Simulation summary

crystal	space group	theory	result
Nb2PSe2	R-3m	r²SCAN	mass density 6.11 g/cm3; formation energy with respect to competing phases 118 meV atom⁻¹; crystal binding energy relative to isolated atoms 5.19 eV per atom; density of states at the Fermi level 0.71 per eV per atom
Ni4MnGe3O12	R-3	r2SCAN+U	mass density 6.05 g/cm3; formation energy with respect to competing phases 21 meV atom⁻¹
ordered Ba1.5Sr0.5CuScO3Te	P4mm	r2SCAN+rVV10	mass density 6.05 g/cm3; formation energy with respect to competing phases 31 meV atom⁻¹; crystal binding energy relative to isolated atoms 5.61 eV per atom
KNbTe2	P63/mmc	r2SCAN+rVV10	mass density 5.77 g/cm3; formation energy with respect to competing phases 28 meV atom⁻¹; crystal binding energy relative to isolated atoms 3.97 eV per atom